Calculations on the reaction Hf(CH3O)(MeCp)2(CH3)(NH3)* → Hf(CH3O)(MeCp)2(CH3)* + NH3* on Hf/N-terminated HfN(100) with optB88-vdW//rev-vdW-DF2 (remark: this method puts whole depositions too far uphill) yield a reaction energy relative to isolated adsorbed species, without coadsorbate interactions of -0.16 eV. With PBE0-D3(BJ) on r2SCAN+rVV10 geometries, we obtain for the reaction P-O + CH3OH → P-OCH3 + H-O of one molecule with one P-O bond in amorphous Si28B6P4O75 (BPSG, 3 B : 2 P : 14 Si) (one 1.57 Å bond screened for low product energy, nearest neighbours 4 O for the attacked P and 1 P plus 1 Si for the leaving O, whose bond angle is 151°) (remark: not checked against measurements; the glass is a bond-switching model) an encounter complex energy relative to the infinitely separated molecule and glass of -0.56 eV. Calculations on the (P_{Si} + V_{Hf}) complex in zircon-type hafnium orthosilicate (charge 0, spin 1/2, about C1 symmetry, nucleus: P with 4 O at 1.50 to 1.56 Å, part of the defect, 4.4 Å from the atom with the most spin) with r2SCAN on HSE06 geometries (remark: this charge is never the stable one; the isotropic part lacks core polarization) yield a ³¹P isotropic hyperfine interaction a_iso of -0.70 MHz and a b(³¹P) (A∥ = a + 2b) of 0.32 MHz. Calculations on an In atom (bonded to 6 O at 2.09 to 2.36 Å) in In-Ga-Zn oxide (amorphous, 1:2:1 metal atomic ratio) (pristine structure from quench run 5) with LAK on r2SCAN geometries (remark: such values missed their lab check, which had only other elements; a learned potential made the glass) yield a quadrupole coupling constant C_Q of ¹¹⁵In of 237 MHz. Calculations on C on B's site next to Mg on B's site in BN (F-43m) (charge +1, spin 1/2, about Cs symmetry, nucleus: B with 4 N at 1.52 to 1.57 Å, 1.52 Å from the atom with the most spin) with HSE (remark: in a test radical the isotropic part was over 25% off the all-electron value) yield an isotropic ¹¹B hyperfine coupling constant of -18.2 MHz and an A_dip(¹¹B) (A∥ = A_iso + 2A_dip) of 1.49 MHz. With rev-vdW-DF2//r2SCAN+rVV10, we obtain for the reaction Ca* + F* + Si(CH3)3(OCH3)(g) → Ca(OCH3)* + SiF(CH3)3(g) at a top Ca atom (originally bonded to 7 F) on (111)-oriented CaF2 surface (cell area 1.52 nm²) (remark: not checked against measurements) a reaction energy ΔE for taking up the ligand of 0.25 eV. With RPBE//rev-vdW-DF2, we obtain for CH3OH* → CH3* + OH* on Rh(211) precovered with 5.6 Cl atoms/nm² (A = 1.07 nm²) an activation energy (E_a) relative to the adsorbed reactant state of 2.17 eV, an E_a of the reverse step, with the products adsorbed apart as the reference of 1.76 eV, an E_TS − E(gas-phase reactant) of 2.21 eV and a transition-state destabilization relative to the clean surface, both energies referenced to the gas (positive = less stable) of 0.82 eV. With r2SCAN+rVV10, we obtain for the band of the Si-O stretch of O bonded to Hf and Si (mixed with the Hf-O stretch of O bonded to Hf and Si; one mode per cell) at the reacting site before the step Hf-O-H* + TiCl4 → Hf-O-TiCl3* + HCl (earlier: HfCl4 binds at O-H and loses Cl as HCl, then H2O replaces the grafted group's Cl with OH, releasing HCl (three times)) on (101) surface of α-cristobalite SiO2 with 4.9 Q³ silanols/nm² (simulation cell of 1.6 nm²) (remark: such values missed their lab check in r2SCAN+rVV10) a harmonic vibrational wavenumber ν̃ of 1053 cm^-1 and a harmonic frequency of the deuterated isotopologue (D replacing H) of 1047 cm^-1. Calculations on a Zn atom (bonded to 4 O at 1.92 to 2.11 Å) in amorphous oxide of In and Zn in the atomic ratio 1:5 (pristine structure from quench run 5) with LAK on r2SCAN geometries (remark: such values missed their lab check; a learned potential made the glass) yield a ⁶⁷Zn quadrupolar coupling constant C_Q of -23.9 MHz. Calculations on the (Al_{Zr} + W_{Hf}) complex in ordered Hf0.5Zr0.5O2 (Pc) (polar orthorhombic phase, Hf and Zr in alternate (001) planes, charge +2, spin 1/2, about C1 symmetry, nucleus: Zr with 7 O at 2.05 to 2.53 Å, 2.53 Å from the atom with the most spin) with PBEsol on HSE06 geometries yield an e²qQ/h (⁹¹Zr) of -35.1 MHz and a spin-up minus spin-down electron count in the atom's Voronoi cell of -0.003 electrons. Calculations on TiN(100) with H in place of one Ti atom 0.2 Å below the surface (vacancy formation included, H at the side of the vacancy) with rev-vdW-DF2 yield a z(H) − z(top atoms of clean surface) of 0.44 Å, a H displacement from the ideal lattice site of 1.34 Å, a r(H–nearest N) of 1.04 Å, a Bader effective charge of H of 0.43 e and a maximum atomic displacement d_max in the host of 0.15 Å. Calculations on an O atom (of a hydroxyl; neighbours Ga at 1.95 Å (which has 5 O), In at 2.16 Å (5 O); H at 0.975 Å; 0.98 Å from the defect) at interstitial H (charge +1; as a hydroxyl; nearest metals Ga at 2.4 Å, Ga at 2.4 Å, In at 2.8 Å, In at 2.9 Å and Ga at 3.0 Å) in amorphous oxide of In and Ga in the atomic ratio 1:1 with r²SCAN (remark: not checked against measurements; a learned potential made the glass; includes a lasting rearrangement of the glass; without the cell's charged background, about 0.2 eV higher per unit of positive charge; with the core hole its sign may differ) yield an O 1s binding energy shift in the initial-state approximation, relative to the O mean in the pristine film of 0.54 eV and an O 1s binding energy shift without final-state effects, relative to the same atom in the absence of the defect of 0.87 eV.